Simulation summary

At the B3LYP-D4/C-PCM with no outer waters level, aqueous-phase [La(C4H5O6)(H2O)7]2+ (square antiprismatic, singlet, ligand bound by 1 carboxyl O, protonated at alcohol O ×2 and carboxyl O; ligand, in any protonation state: L-tartrate) shows a r(La–O_carboxyl) of 2.550 angstrom, a d_min(La–OH2) of 2.616 angstrom and a maximum La–O(water) bond length of 2.658 angstrom.